DFT results

Calculations on the (110) facet of zircon-type ZrSiO4 (film 4.6 angstroms in thickness) with DFT (PBE) yield an E_vac − E_CBM of 3.74 eV.
With HSE06@PBE, we obtain for the (100) facet of Al5NP4 (Imm2, orthorhombic) (film 5.6 angstroms in thickness) an E_vac − E_CBM of 4.68 eV.
With HSE06@PBE, we obtain for the (11-20) facet of ordered Ge0.25Si0.75 (R3m, rhombohedral) (H-passivated thin film, t = 3.9 Å) an E_vac − E_CBM of 2.61 eV.
With DFT-LDA, we obtain for the (0001) facet of alpha-quartz silicon dioxide (film 5.5 angstroms in thickness) an E_vac − E_CBM of 5.04 eV. Experiment gives SiO2 (amorphous) an electron affinity of 0.9 eV (300 K, approximate).